DFT results

formula, space group, theory, remark, result
MgCo2NiC, "P4/mmm, tetragonal", r2SCAN, "With all its spins parallel, the crystal lies 27 meV per spin above this order in r2SCAN, which is far more than in the model. So its spins don't follow the model, and none of these values can be relied on", mean Co spin magnetic moment including the spin polarization it induces 1.49 μ_B
Ba3MnTi2O8, P-3m1, r²SCAN+U, -, mean Mn spin magnetic moment including the spin polarization it induces 5 μ_B
6H-perovskite Ba3TiIr2O9, -, r2SCAN, -, mean Ir spin magnetic moment including the spin polarization it induces 0.99 μ_B
BaCo4Sn6, "I-42m, tetragonal", r2SCAN, -, mean Co spin magnetic moment including the spin polarization it induces 0.50 μ_B
Y5Pd2Zn, I4/mcm, r2SCAN, -, mean Zn spin magnetic moment including the spin polarization it induces 0.08 μ_B
manganese hexafluorozirconate (MnZrF6), "R-3, rhombohedral", r²SCAN+U, -, mean Mn spin magnetic moment including the spin polarization it induces 5 μ_B
LaNi4Rh, "Cmmm, orthorhombic", r2SCAN, -, mean Rh spin magnetic moment including the spin polarization it induces 0.29 μ_B
manganese selenophosphate (MnPSe3), "C2/m, monoclinic", r2SCAN, -, mean Mn spin magnetic moment including the spin polarization it induces 4.93 μ_B
FeGeOSe, "P212121, orthorhombic", r2SCAN, -, mean Fe spin magnetic moment including the spin polarization it induces 4 μ_B
PdZrF6, R-3, r2SCAN, -, mean Pd spin magnetic moment including the spin polarization it induces 2 μ_B
Li2NiSn3O8, "R-3m, rhombohedral", r²SCAN+U, -, mean Ni spin magnetic moment including the spin polarization it induces 2 μ_B
Tl2Fe(SeO3)2, C2/m, r²SCAN+U+rVV10, -, mean Fe spin magnetic moment including the spin polarization it induces 4 μ_B
LiRuO4, "Cmcm, orthorhombic", r2SCAN, -, mean Ru spin magnetic moment including the spin polarization it induces 0.99 μ_B
Na2CoGa2O6, C2/m, r²SCAN+U, -, mean Co spin magnetic moment including the spin polarization it induces 1 μ_B
Na3Tl3VCl8, "R-3m, rhombohedral", r²SCAN+U+rVV10, -, mean V spin magnetic moment including the spin polarization it induces 3 μ_B
MnIn2TiO6, "R3, rhombohedral", r²SCAN+U, -, mean Mn spin magnetic moment including the spin polarization it induces 5 μ_B
Mn2VCl6, "C2/m, monoclinic", r²SCAN+U+rVV10, -, mean Mn spin magnetic moment including the spin polarization it induces 5 μ_B; mean V spin magnetic moment including the spin polarization it induces 3 μ_B
KGdZnS3, "Cmcm, orthorhombic", r²SCAN+rVV10, -, mean Gd spin magnetic moment including the spin polarization it induces 7 μ_B
AuGe(PO4)2, C2/m, r2SCAN, -, mean Au spin magnetic moment including the spin polarization it induces 1 μ_B
Pb2NiPdO6, "R3, rhombohedral", r²SCAN+U, -, mean Ni spin magnetic moment including the spin polarization it induces 2 μ_B
MnHCl4, C2/c, r²SCAN+U+rVV10, -, mean Mn spin magnetic moment including the spin polarization it induces 4 μ_B
Li4Fe2O5, "Cmmm, orthorhombic", r2SCAN, -, mean Fe spin magnetic moment including the spin polarization it induces 4.7 μ_B
MnFeN2, "I-42d, tetragonal", r2SCAN, -, mean Mn spin magnetic moment including the spin polarization it induces 2.78 μ_B; mean Fe spin magnetic moment including the spin polarization it induces 3.77 μ_B
Hf4MnRu3, P4/mmm, r2SCAN, -, mean Mn spin magnetic moment including the spin polarization it induces 0.23 μ_B